Computed values

Task: estimate the a collision-limit estimate on ωB97M(2)//PBE0-D3(BJ) result for the gas-phase reaction InCl2Br → InCl2 + Br (remark: not checked against measurements).
Answer: log10 of an upper bound on the high-pressure rate constant in s⁻¹ (200 °C) -17.9, log10 of an upper bound on the high-pressure rate constant in s⁻¹ (300 °C) -11.8 and log10 of an upper bound on the high-pressure rate constant in s⁻¹ (400 °C) -7.6

Task: estimate the a collision-limit estimate on PBE0-D3(BJ) result for the gas-phase reaction BiEtCl2 → BiCl2 + Et (remark: not checked against measurements).
Answer: log10 of an upper bound on the high-pressure rate constant in s⁻¹ (200 °C) -1.9, log10 of an upper bound on the high-pressure rate constant in s⁻¹ (300 °C) 1.9 and log10 of an upper bound on the high-pressure rate constant in s⁻¹ (400 °C) 4.5

Task: estimate the a collision-limit estimate on CCSD(T)//PBE0-D3(BJ) result for the gas-phase reaction BiBr2 → BiBr + Br (remark: not checked against measurements; spin-orbit coupling is treated only roughly).
Answer: log10 of an upper bound on the high-pressure rate constant in s⁻¹ (200 °C) -7.4, log10 of an upper bound on the high-pressure rate constant in s⁻¹ (300 °C) -3.5 and log10 of an upper bound on the high-pressure rate constant in s⁻¹ (400 °C) -0.8

Task: estimate the a collision-limit estimate on ωB97M(2)//PBE0-D3(BJ) result for the gas-phase reaction Ir(dmp)3 → Ir(dmp)2 + dmp (dmp: 3-dimethylaminopropyl) (remark: not checked against measurements).
Answer: log10 of an upper bound on the high-pressure rate constant in s⁻¹ (200 °C) -10.9, log10 of an upper bound on the high-pressure rate constant in s⁻¹ (300 °C) -5.1 and log10 of an upper bound on the high-pressure rate constant in s⁻¹ (400 °C) -0.9